When Zr6PdSi2 [P-62m] is calculated with mBEEF, the mean atomic volume is 19.7 Å^3/atom.